optB88-vdW//rev-vdW-DF2 predicts that the reaction Mo(cyclo[CCHCHCHCH])CpCl2* → MoCpCl2* + cyclo[CCHCHCHCH]* on Mo(110) (remark: the same calculation in rev-vdW-DF2 missed its lab check) has a reaction barrier measured from the adsorbed reactant of 1.03 eV.